NaAsF6 (Fm-3m) by r²SCAN => electron DOS mass mde 0.88 m₀, electron effective density of states (Nc) at room temperature 2.1e+19 cm⁻³, E_CB2 − E_CB1 3.80 eV, effective mass of holes 8.5 m₀, density-of-states mass md* for holes 26 m₀, NV (300 K) 3.4e+21 cm⁻³
calcium nitride chloride (Ca₂NCl) (R3̄m) by r²SCAN => electron DOS mass mde 1.4 m₀, electron effective density of states (Nc) at room temperature 4.3e+19 cm⁻³, E_CB2 − E_CB1 1.75 eV, effective mass of holes 5.6 m₀, density-of-states mass md* for holes 22 m₀, NV (300 K) 2.6e+21 cm⁻³
BiAsO3 (P21/m) by r²SCAN+rVV10 => electron DOS mass mde 0.74 m₀, electron effective density of states (Nc) at room temperature 1.6e+19 cm⁻³, E_CB2 − E_CB1 1.22 eV, effective mass of holes 1.8 m₀, density-of-states mass md* for holes 2.4 m₀, NV (300 K) 9.3e+19 cm⁻³
sodium antimony disulfide (NaSbS₂) (C2/m) by r²SCAN => electron DOS mass mde 0.59 m₀, electron effective density of states (Nc) at room temperature 1.1e+19 cm⁻³, E_CB2 − E_CB1 0.71 eV, effective mass of holes 0.16 m₀, density-of-states mass md* for holes 1.2 m₀, NV (300 K) 3.3e+19 cm⁻³
Ba₂InOsO₆ (Fm3̄m) by r²SCAN => electron DOS mass mde 3.0 m₀, electron effective density of states (Nc) at room temperature 1.3e+20 cm⁻³, energy separation to the next conduction band of the same spin 0.22 eV, effective mass of holes 2.0 m₀, density-of-states mass md* for holes 3.1 m₀, NV (300 K) 1.4e+20 cm⁻³
Rb₂GeOSe₂ (P1̄) by r²SCAN+rVV10 => electron DOS mass mde 0.41 m₀, electron effective density of states (Nc) at room temperature 6.7e+18 cm⁻³, E_CB2 − E_CB1 1.33 eV, effective mass of holes 2.6 m₀, density-of-states mass md* for holes 3.0 m₀, NV (300 K) 1.3e+20 cm⁻³
Fr2SiB4O9 (C2) by r²SCAN => electron DOS mass mde 0.49 m₀, electron effective density of states (Nc) at room temperature 8.6e+18 cm⁻³, E_CB2 − E_CB1 1.46 eV, effective mass of holes 16 m₀, density-of-states mass md* for holes 19 m₀, NV (300 K) 2.1e+21 cm⁻³
BaSm₂Sc₂O₇ (P4₂/mnm) by r²SCAN => electron DOS mass mde 1.3 m₀, electron effective density of states (Nc) at room temperature 3.7e+19 cm⁻³, E_CB2 − E_CB1 0.00 eV, effective mass of holes 3.9 m₀, density-of-states mass md* for holes 7.7 m₀, NV (300 K) 5.3e+20 cm⁻³
NH₄(H₃PO₄)(H₂PO₄) (P2₁/c) by r²SCAN+rVV10 => electron DOS mass mde 0.52 m₀, electron effective density of states (Nc) at room temperature 9.3e+18 cm⁻³, E_CB2 − E_CB1 1.46 eV, effective mass of holes 44 m₀, density-of-states mass md* for holes 23 m₀, NV (300 K) 2.8e+21 cm⁻³
Cd4BeSe5 (I-4) by r²SCAN+rVV10 => electron DOS mass mde 0.13 m₀, electron effective density of states (Nc) at room temperature 1.2e+18 cm⁻³, E_CB2 − E_CB1 2.95 eV, effective mass of holes 0.81 m₀, density-of-states mass md* for holes 2.0 m₀, NV (300 K) 7.1e+19 cm⁻³
Rb₂MnH₅ (P4/mmm) by r²SCAN => electron DOS mass mde 2.2 m₀, electron effective density of states (Nc) at room temperature 8.1e+19 cm⁻³, energy separation to the next conduction band of the same spin 0.74 eV, effective mass of holes 1.0 m₀, density-of-states mass md* for holes 2.8 m₀, NV (300 K) 1.2e+20 cm⁻³
BaSrTaN3 (C2/c) by r²SCAN => electron DOS mass mde 0.65 m₀, electron effective density of states (Nc) at room temperature 1.3e+19 cm⁻³, E_CB2 − E_CB1 0.50 eV, effective mass of holes 0.66 m₀, density-of-states mass md* for holes 1.3 m₀, NV (300 K) 3.5e+19 cm⁻³